Simulation summary

At the DFT-HSE06 level, BaPdC2 in P41 shows a computed least direct gap of 2.10 eV.
According to r2SCAN+rVV10, Mg11HgAs8 in C2 (temperature: 300) has a mean lattice thermal conductivity with one isotope of each element at 300 K by the Boltzmann equation in r2SCAN of 1.08 W/(m K), a share of the heat-carrying phonons' scattering that is by four-phonon collisions at 300 K by the Boltzmann equation in r2SCAN of 13.8 % and a free path beyond which half of the heat is carried at 300 K by the Boltzmann equation in r2SCAN of 51.6 nm.
According to DFT-r2SCAN, InPS in P2_13 has a net magnetic moment of 0.00 μB/atom.
According to DFT-r2SCAN, Mg2TaON2 in P63/mmc has a density of 7.57 g/cm³, an energy above competing phases of 49 meV/atom and a cohesive energy of 5.82 eV/atom.